Simulation summary

Compound, Symmetry, Functional, Result, measured
YGaS2, "R-3m, #166", r2SCAN meta-GGA, crystal density 3.86 g/cm^3; energy above the convex hull of competing phases 175 meV atom⁻¹; cohesive energy (E_coh) 4.74 eV atom⁻¹, -
beta-ErH2, "Fm-3m, #225", r2SCAN meta-GGA, crystal density 8.49 g/cm^3; energy above the convex hull of competing phases -26 meV atom⁻¹; DOS at E_F 0.20 per eV per atom, density = 8.36 g/cm³ (fluorite)
Ba2Sc2O5, "Ima2, #46", r2SCAN meta-GGA, crystal density 5.03 g/cm^3; energy above the convex hull of competing phases 33 meV atom⁻¹; cohesive energy (E_coh) 6.33 eV atom⁻¹, -
LaIrAs, I41md, r2SCAN meta-GGA, crystal density 10.14 g/cm^3; energy above the convex hull of competing phases 56 meV atom⁻¹; cohesive energy (E_coh) 5.81 eV atom⁻¹; DOS at E_F 0.52 per eV per atom, -
Sn2OSe, "Pnma, #62", r2SCAN meta-GGA, crystal density 5.92 g/cm^3; energy above the convex hull of competing phases 84 meV atom⁻¹; cohesive energy (E_coh) 3.79 eV atom⁻¹, -
LaNi2Si2, "I4/mmm, #139", r2SCAN+rVV10, crystal density 6.43 g/cm^3; energy above the convex hull of competing phases -14 meV atom⁻¹; cohesive energy (E_coh) 5.52 eV atom⁻¹; DOS at E_F 0.71 per eV per atom, -
Na2LaPt2, "P-3m1, #164", r2SCAN+rVV10, crystal density 7.79 g/cm^3; energy above the convex hull of competing phases 200 meV atom⁻¹; cohesive energy (E_coh) 4.24 eV atom⁻¹; DOS at E_F 0.68 per eV per atom, -
PtGa, "Pm-3m, #221", r2SCAN meta-GGA, crystal density 14.82 g/cm^3; cohesive energy (E_coh) 4.75 eV atom⁻¹; DOS at E_F 0.345 per eV per atom, -
orthorhombic perovskite KCdF3, -, r2SCAN+rVV10, crystal density 4.35 g/cm^3; energy above the convex hull of competing phases -16 meV atom⁻¹; cohesive energy (E_coh) 3.72 eV atom⁻¹, -
Ba2ZnWO6, "Fm-3m, #225", r2SCAN meta-GGA, crystal density 7.67 g/cm^3; energy above the convex hull of competing phases -17 meV atom⁻¹; cohesive energy (E_coh) 5.76 eV atom⁻¹, -
SrCa2Sb2, Pnma, r2SCAN meta-GGA, crystal density 3.96 g/cm^3; cohesive energy (E_coh) 3.41 eV atom⁻¹, -
hexagonal Mn2P, -, r2SCAN meta-GGA, crystal density 6.27 g/cm^3; energy above the convex hull of competing phases 13 meV atom⁻¹; cohesive energy (E_coh) 3.82 eV atom⁻¹; DOS at E_F 0.48 per eV per atom, density = 6.333 g/cm³ (X-ray)